First-principles data

Crystal, Symmetry, Case, Method, Remark, Result
glassy InGaZnO₄, -, one H2 molecule, r2SCAN on r2SCAN+rVV10 geometries, "not checked against measurements; a learned potential made the glass; for the intact gas, which may also react with the glass; in some cells the energy may include a settling of the glass, or a lower path may be missing, or the gas reacts beyond the saddle", "median diffusion barrier over 5 cells (highest point on the lowest-barrier path through the glass, relative to the lowest-energy site) 1.57 eV"
HCN(a) → CH(a) + N(a) on RhAl(110)-Al/Rh, -, -, harmonic transition-state theory on optB88-vdW//rev-vdW-DF2, the same calculation in rev-vdW-DF2 missed its lab check on barriers, "log10 of the rate constant of the forward reaction in s⁻¹ at 200 °C -5.0; log10 of the rate constant of the forward reaction in s⁻¹ at 300 °C -1.9; log10 of the rate constant of the forward reaction in s⁻¹ at 400 °C 0.3; log10 of the reverse rate constant in s⁻¹ at 300 °C, per site at unit coverages 3.1; log10 of the reaction probability per incident gas molecule at 300 °C -8.4"
gas-phase reaction SiMe3Cl → SiMe3 + Cl, -, -, a collision-limit estimate on CCSD(T)//PBE0-D3(BJ), not checked against measurements, upper limit of log10 k∞ (k∞ in s⁻¹) at 200 °C -36.5; upper limit of log10 k∞ (k∞ in s⁻¹) at 300 °C -27.2; upper limit of log10 k∞ (k∞ in s⁻¹) at 400 °C -20.6
SiO* → O* + Si* on Mo(110), -, -, harmonic transition-state theory on rev-vdW-DF2, this method missed its lab check on barriers, "log10 of the rate constant of the forward reaction in s⁻¹ at 200 °C 12.1; log10 of the rate constant of the forward reaction in s⁻¹ at 300 °C 12.2; log10 of the rate constant of the forward reaction in s⁻¹ at 400 °C 12.3; log10 of the reverse rate constant in s⁻¹ at 300 °C, per site at unit coverages 4.2; log10 of the reaction probability per incident gas molecule at 300 °C 0.0"
F on O's site in amorphous Ga-Zn oxide (Ga:Zn = 1:5), -, "mean over 4 sites with 1 Ga + 2 Zn around the defect's anion, Fermi level at the conduction band minimum, against ½F2 and ½O2", HSE06, a learned potential made the glass; not checked against measurements, "E_form, charge state +1 -0.54 eV"
gaseous dichlorodioxomolybdenum (MoO2Cl2), -, "Cl atom (bonded to Mo; one of 2 alike), free gas-phase molecule", r2SCAN+rVV10, -, bond length d(Cl-Mo) 2.25 Å
Cl substituting for Al at the metastable form of the coincidence interface of RuAl(110) with O-terminated α-quartz SiO2(0001), -, "one solute atom per 1.26 nm², matched at 10:6 surface cells, rotated by 0°, SiO2 strained by 1.1% and -1%", RPBE, "the same calculation in r2SCAN missed its lab check; an idealized interface, with no sites tried inside the SiO2; the partner has distorted; the clean interface may be only metastable; the host has moments that may be an artifact; the interface was relaxed in a higher electronic state; the conductor would break within itself first; the fracture surfaces are metastable; the bare oxygen-rich face may have a lower form", "free-surface minus interface segregation energy per solute atom (Rice-Wang, negative = embrittling), with the solute on the RuAl fracture surface -1.54 eV"
gas-phase abstraction pathway from TiF₄ + SiH₃ to TiF₃ + SiH₃F, -, -, ωB97X-D3(BJ), -, entropy change from separated reactants to the transition state on the doublet potential energy surface at 298 K and 1 bar -125.1 J/(mol K); zero-point energy correction to the activation enthalpy from separated reactants (doublet pathway) 7.0 kJ mol⁻¹
elemental tantalum, Im3̄m, "under uniaxial compression along [111], all other stress components relaxed", r2SCAN, past the first instability in r2SCAN, lateral strain in the [11̄0] direction at 10% axial compression 4.1 %; lateral strain in the [11̄0] direction at 12% axial compression 5.0 %; lateral strain in the [11̄0] direction at 14% axial compression 5.7 %; lateral strain in the [11̄0] direction at 16% axial compression 6.3 %; lateral strain in the [11̄0] direction at 18% axial compression 7.1 %; lateral strain in the [11̄0] direction at 20% axial compression 7.6 %
the reaction CH3CH2OH* → CH3CH2O* + H* on Ru(0001) precovered with 1.3 PhEt per nm², -, "1.59 nm² cell, PhEt: ethylbenzene", RPBE//rev-vdW-DF2, not checked against measurements, reaction energy at infinite separation of the adsorbed species -0.50 eV
gallium mononitride, -, "interstitial gallium, lowest-energy structure taken separately for each charge", r2SCAN, not checked against measurements, (1+/2+) level relative to the valence band maximum 1.48 eV; pressure coefficient of the (+2/+1) charge transition level with respect to the valence band edge 9 meV/GPa; linear pressure coefficient of E_CBM − ε(+2/+1) 26 meV/GPa
neutral Be atom interacting with a neutral Pb atom in vacuum, -, "lowest-energy electronic solution found, interaction potential in units of the bare nucleus–nucleus Coulomb energy", scalar-relativistic r2SCAN, "not checked against measurements; lacks spin-orbit coupling, which matters here", screening function at an interatomic distance of 0.8 Å 0.0213; screening function at an interatomic distance of 0.9 Å 0.0152; screening function at an interatomic distance of 1 Å 0.0110; screening function at an interatomic distance of 1.1 Å 0.00805; screening function at an interatomic distance of 1.2 Å 0.00591; screening function at an interatomic distance of 1.3 Å 0.00433
vapor-phase oxidative addition (OA) step Co(CO)₂(NO) + Si₂H₆ → Co(SiH₃)₂(CO)₂(NO), -, -, ωB97X-D3(BJ), -, length of the reacting Si–Si bond in the second reactant 2.33 Å; Mayer bond index of the reacting Si–Si bond of the second reactant 0.95; Hirshfeld charge of the reacting Si atom in the second reactant 0.2 e
the reaction Ti(NH2)(Cp)* → TiCp(NH)* + H* on N/Ti-terminated TiN(100), -, -, harmonic transition-state theory on optB88-vdW//rev-vdW-DF2, the same calculation in rev-vdW-DF2 missed its lab check on barriers, "log10 of the rate constant of the forward reaction in s⁻¹ at 200 °C 2.3; log10 of the rate constant of the forward reaction in s⁻¹ at 300 °C 4.1; log10 of the rate constant of the forward reaction in s⁻¹ at 400 °C 5.4; log10 of the reverse rate constant in s⁻¹ at 300 °C, per site at unit coverages 7.3"
Hf2Si, I4/mcm, "(101) top surface, current in that plane and perpendicular to [11-1], single crystal with fully diffuse surfaces", r2SCAN + a Boltzmann size-effect model, not checked against measurements; its bulk resistivity comes from a calculation that missed its lab check, square-wire resistivity at 295 K and 5 nm linewidth 97.1 μΩ·cm; square-wire resistivity at 295 K and 10 nm linewidth 63.6 μΩ·cm; square-wire resistivity at 295 K and 20 nm linewidth 46.6 μΩ·cm
"hydrogen interstitial defect in a-In-Zn-O, In/Zn = 2/1", -, "N = 168 atoms, sample 4", r2SCAN + transition-state theory, "a learned potential made the glass; the activation energy is too high, to judge by measurements", "activation energy for defect diffusion (charge +1, 100–400 °C) 1.42 eV; log10 of the frequency factor D0 for diffusion in cm²/s, charge +1, 100–400 °C -1.0"
glassy Al₂O₃, -, "reaction Al-O + H2 → Al-H + H-O of one molecule with one Al-O bond, for one 1.72 Å Al–O bond chosen for its low-energy transition state, attacked Al coordinated by 4 O, leaving O by 3 Al, Al–O–Al angles 127° and 148° to that bond", r2SCAN+rVV10, a learned potential made the glass; other bonds change too; the attacked bond doesn't fully break; includes a lasting rearrangement of the glass; a higher saddle may lie on the way, "zero-point energy (ZPE) contribution to the transition state energy, referenced to the isolated molecule and the empty glass 0.11 eV"
gaseous Nb(NtBu)Cl3, -, name: (tert-butylimido)trichloroniobium, ωB97M-V//ωB97X-D3(BJ), -, N 2p character of the orbital vacated on vertical ionization 46 %; Cl 3p character of the orbital vacated on vertical ionization 20 %; Nb 4d character of the orbital vacated on vertical ionization 15 %; C 2p character of the orbital vacated on vertical ionization 14 %; hole-orbital RMS radius (vertical ionisation) 2.0 Å
amorphous In-Ga-Zn-O (In:Ga:Zn = 5:1:6), -, "In atom (bonded to 5 O; 3.70 Å from the defect) at interstitial H (charge +1; as a hydroxyl; nearest metals Zn at 2.5 Å, In at 2.5 Å, Ga at 2.6 Å, Zn at 2.7 Å and Zn at 3.0 Å)", HSE06 on r2SCAN geometries, "such values missed their lab check, which had only other elements; a learned potential made the glass; includes a lasting rearrangement of the glass", ¹¹⁵In nuclear quadrupole coupling constant (C_Q) -285 MHz
wurtzite-type Al₀.₆₇Sc₀.₃₃N with yttrium substituted on 16.7% of the cation sites, -, "(0001) epitaxial film, 0% biaxial strain, alloy modeled by one Al₂₄Sc₁₆Y₈N₄₈ SQS", r2SCAN+rVV10, not checked against measurements, piezoelectrically stiffened longitudinal sound velocity along the c axis 7.79 km/s
amorphous SiN:H containing 20 at.% hydrogen (modeled as Si₄₄N₆₂H₂₆), -, "reaction Si-N + H2 → Si-H + H-N of one molecule with one Si-N bond, TS, one representative scissile bond (originally 1.71 Å), attacked Si centre bound to 4 N, leaving-group N bound to 3 Si at 111° and 131° to the scissile bond", r2SCAN+rVV10, the glass is a bond-switching model; other bonds change too; the highest of 2 saddles; the attacked bond doesn't fully break, net atomic charge on the attacked Si (Bader) 3.07 e; partial charge (Bader) on the leaving N -2.14 e; AIM charge on the attacking hydrogen atom from the reactant molecule -0.61 e; Bader charge q(H) of the transferred atom 0.40 e
"wz-GaN:Sr,Sn with 4.17% Sr and 4.17% Sn as percentages of all cation sites", -, "relaxed lattice parameters and positions (zero stress), one Ga₄₄Sr₂Sn₂N₄₈ SQS, no configurational averaging", r2SCAN+rVV10, this method missed its lab check, high-frequency dielectric constant perpendicular to the c axis 5.61; ε∞ (E ∥ c) 5.76
aluminum monophosphide, F4̄3m, "S_P at the (111) intrinsic stacking fault, q = +1, with respect to the same defect in the bulk on the polar fault's low-energy side", PBEsol on rescaled r2SCAN geometries (VASP), not checked against measurements; uncertain by about 0.005 eV from the potential step across the fault, "relative energy of the site in a hexagonally stacked layer 0.4 Å from the fault centre towards the anion-terminated face 0.046 eV; segregation energy in a hexagonally stacked layer 2.8 Å from the fault centre towards the cation face 0.010 eV; E_site at d = 5.9 Å from the fault center (cation-face side, cubic layer) 0.001 eV"
trisilicon tetranitride, -, "Si PKA, β-Si₃N₄ structure, PKA coordinated by 4 N, 182-atom supercell, 0 K, recoil toward a bonded neighbor ~3° off that bond axis, 3° from the direction to a bonded atom, 90° from the c axis, impact parameter 0.1 Å with the N atom 1.7 Å ahead, single trajectory at a PKA energy of 22.6 eV", r2SCAN molecular dynamics, -, recoil atom displacement after 37.58 fs 0.50 Å; recoil atom displacement after 55.97 fs 0.24 Å; recoil atom displacement after 83.86 fs 0.46 Å; recoil atom displacement after 122.43 fs 1.29 Å; recoil atom displacement after 184.24 fs 1.10 Å; recoil atom displacement after 275.46 fs 0.28 Å